Crystal	Case	Method	Remark	0 K bond dissociation energy [eV]
gas-phase dissociation Mo(Me-amd)2 → Mo(Me-amd) + Me-amd	Me-amd: N,N'-dimethylacetamidinato	r²SCAN-D4//ωB97X-D3(BJ)	not checked against measurements	4.53